2D NbOF2 (monolayer, NbOI2 prototype), in a form with no polar shift, on its own relaxed lattice by DFT-LDA (remark: not checked against measurements; rough, as the gap is nearly or fully closed; it has no polar well) => energy relative to the polar phase 0.0 meV per 8-atom cell